Crystal	Space group	Case	Functional	Remark	Result
ordered MoS₁.₇₅Te₀.₂₅	Cm, No. 8	neutral S vacancy defect (site 4 of 7), 24-atom supercell	r2SCAN+D3(BJ)	-	average outward displacement of the defect's nearest neighbors -0.026 Å; max. displacement of host atoms 0.039 Å
Ga7P3As3Sb	Cm	neutral P-on-As antisite (site 2 of 3), 42-atom cell	r2SCAN	-	average outward displacement of the defect's nearest neighbors -0.065 Å; max. displacement of host atoms 0.065 Å
alpha-potassium tetrabromozincate	-	neutral Zn vacancy defect, 28-atom supercell	PBEsol	doubtful: the result may have an error that comes from the set-up or the analysis	average outward displacement of the defect's nearest neighbors -0.115 Å
Ni₆FeGe	P4/mmm, No. 123	neutral Ni vacancy defect (next to 4 Fe and 8 Ni), 32-atom supercell	r2SCAN	-	average outward displacement of the defect's nearest neighbors -0.028 Å; max. displacement of host atoms 0.066 Å